DFT results

Crystal, Case, Theory, Remark, Initial-state Bader charge of O (no core hole) [e], "QTAIM charge of O in the presence of the core hole, including the hole's charge [e]"
"hydroxylated monoclinic HfO2(-111), with 2.3 terminal OH and 2.3 bridging OH per nm²", "surface O atom (bonded to 3 Hf, and to Al of the adsorbate; 1.6 Å below the adsorbate-free surface's top heavy atom) beside the adsorbed product of the step O-H* + O-AlMe(OiPr)* → (O)2Al(OiPr)* + CH4 (earlier: AlMe2(OiPr) monomer binds at O-H and loses Me as CH4), coverage 0.76 per nm²", r2SCAN on r2SCAN+rVV10 geometries, the product may have lower forms, -1.44, -0.87